Simulation summary

Formula, Symmetry, Theory, Cell volume per atom [Å^3/atom]
SnGeTe2, C2, DFT (PBEsol), 28.6